[RPBE on r2SCAN geometries] (100)-oriented Si slab with a 2×1 reconstruction and every dimer atom singly terminated by Cl, recoil ejection of SiCl from the surface, kicked group SiCl, all atoms together (3 Si-Si bonds to the surface, Si height 1.94 Å below the highest atom), launched at 25° to the outward surface normal, azimuth random among open directions, cell area 1.18 nm², 0 K (remark: the same calculation in r2SCAN missed its lab check on differences between elements' cohesive energies): rigid separation energy of neutral SiCl from the surface (no atoms relaxed) = 5.38 eV
[rev-vdW-DF2] hydroxylated α-Al2O3(0001), with 15.3 bridging OH per nm², band of the O-H stretch of weakly hydrogen-bonded OH bonded to two Al (the lower in wavenumber of 2 such; 2 modes per cell) at the reacting site after the step Ru(chd)(CO)3 → Ru(chd)(CO)2* + CO (chd = 1,3-cyclohexadiene), 1.4 nm² cell (remark: not checked against measurements; the product may have lower forms): IR band intensity per simulation cell (electric field along the surface normal) = 130 km/mol
[r2SCAN meta-GGA] diffusion of the pair of substitutional O and a vacancy on N sites along the Σ5 (210)[001] symmetric tilt grain boundary in rock-salt TiN (remark: not checked against measurements): segregation energy referenced to the identical defect in bulk TiN (negative values favor segregation) = -0.31 eV
[r2SCAN+rVV10] Si0.5Ge0.5(100)-(2×1) slab with every dimer atom bonded to a single Cl, etch step (*GeCl)(*Si)2SiCl + H(g) → Si-H-Si, with the radical bridging the two atoms whose bond has parted (H• breaking the Si-Si back bond), site Si initially bonded to Cl (2.05 Å), Si (2.35 Å), Si (2.36 Å) and Ge (2.47 Å), 1.22 nm² cell (remark: its electronic state is in doubt; one random arrangement of the alloy): d_Si-H (new bond, product) = 1.68 Å